Crystal; Case; Theory; ⟨d(As–host)⟩ for the bonds of As in the top atomic layer [Å]; ⟨d(As–host)⟩ for As in atomic layer 2 [Å]; Mean As–host bond length with As two atomic layers below the topmost layer [Å]; ⟨d(As–host)⟩, layer 4 [Å]; Mean As-host bond distance (As in the 6th atomic layer) [Å]
GaSb(110) surface without adsorbates; neutral As atom on Sb's site, cell cross-section 1.58 nm² parallel to the surface; r2SCAN+rVV10; 2.46; 2.49; 2.51; 2.50; 2.50